When S on N's site next to a vacancy of N in wurtzite AlN (space group P63mc) (charge -1, spin 1/2, about C1 symmetry, nucleus: N with 4 Al at 1.84 to 1.93 Å, 4.37 Å from the atom with the most spin) is calculated with hybrid DFT (HSE06), the PAW-sphere p spin population of the atom is 0.019 electrons.